DFT results

[PET-OMAD-S (machine-learned potential)] AlZr6Mg in Amm2, no. 38: bulk modulus = 84 GPa